* Ta4IrRuAl6 in P-3m1: DFT-PBEsol mean atomic volume 15.2 A^3/atom
* Ca$_{4}$Pt$_{2}$Pd in R$\bar{3}$m: SevenNet-0 (machine-learned potential) mean atomic volume 24.7 A^3/atom
* SrEuAu$_{2}$Zn$_{4}$Ge$_{2}$ in Amm2: DFT-r2SCAN mean atomic volume 20.1 A^3/atom
* TiSb$_{4}$ in Cmmm: DFT-HSE06 mean atomic volume 26.3 A^3/atom
* BaMnWO$_{6}$ in P312: DFT-PBEsol mean atomic volume 14.2 A^3/atom
* Rb$_{3}$CoH$_{6}$ in Fm$\bar{3}$m: DFT-HSE06 mean atomic volume 15.6 A^3/atom
* CdHg$_{5}$Te$_{6}$ in P31m: DFT-PBEsol mean atomic volume 34.6 A^3/atom
* Ca2LaYGa4Ge4 in C2/m: DFT-PBEsol mean atomic volume 21.9 A^3/atom